DFT results

r2SCAN meta-GGA gives Ti2CrCo (space group P4/mmm) a unit cell dimension a of 2.970 Å and a cell length c of 6.005 Å.
DFT (PBEsol) gives Ag4Au4Sn (space group Imm2) a cell volume per atom of 17 Å³ per atom.
HSE06 hybrid DFT predicts that BaEuH2Cl2 (space group Imma) has a net spin moment of 1.2 μ_B/atom.
r2SCAN meta-GGA gives the AuAl (100) surface (space group Pnma) (slab thickness = 15.5 Å) a surface energy σ of 1.2 J m-2.
HLE17 predicts that BeAg2SiTeSe3 (space group P1) (remark: doubtful) has a mh* (harmonic average over directions) of 1.075 mₑ.
HSE06 hybrid DFT predicts that the CaNi2O5 (100) surface (space group Pmmn) (slab thickness = 7.2 Å) has a net spin moment of 0.2 μ_B/atom.
HSE06 hybrid DFT predicts that Si substituting for C in LiCO2 (space group P21/c) (6.25% Si) (remark: doubtful: the cell isn't fully relaxed) has a computed largest energy gap near the Fermi level of 5.276 eV and a computed occupied-unoccupied gap of 5.276 eV.
TM predicts that a Fe_Ni center in MnNiN2 (space group I-42d) (1/8 substitution) has a density of states within about 0.4 eV of the Fermi energy of 0.692 states/eV per atom.
r2SCAN meta-GGA predicts that an atomically thin sheet of ScGeSe3 (space group Cmc2_1) (2L) has a density of states within about 0.2 eV of the Fermi energy of 0.225 states/eV per atom.
r²SCAN+D3(BJ) predicts that BaBi2F12 (space group P-1) has a formation energy from the elements of -2.5 eV per atom.
DFT (PBEsol) predicts that an Ag_Pd center (12-fold site) in SrPd3Si (space group C2/m) (1/18 substitution) has a substitution energy of 0.9 eV.
DFT-LDA gives the antifluorite magnesium methanide (111) surface (slab thickness = 9.4 Å) an ionization potential of 2.8 eV.